With rev-vdW-DF2, we obtain for HiPr-amd adsorbed on Al/Cu-terminated θ-CuAl2(101) (HiPr-amd: N,N'-diisopropylacetamidine) a zero-point energy change on adsorption of 0.07 eV, a net Bader charge on the adsorbate of -0.15 e, a work function change on adsorption (one adsorbate per 1.88 nm²) of -1.31 eV and a highest harmonic wavenumber of the adsorbate of 3479 cm-1.

With rev-vdW-DF2, we obtain for Al(CH3)2I adsorbed on Al/Cu-terminated η2-CuAl(001) (axes b < c < a) a zero-point energy change on adsorption of 0.01 eV, a net Bader charge on the adsorbate of -0.30 e, a work function change on adsorption (one adsorbate per 1.23 nm²) of 0.05 eV and a highest harmonic wavenumber of the adsorbate of 3011 cm-1.